Computed values

Within r2SCAN+rVV10, In2CuAgTe2Se2 [C2] is found to have a bulk modulus of 53 GPa.
Within r2SCAN+rVV10, SnAgLa3Se7 [P6_3] is found to have a bulk modulus of 56 GPa.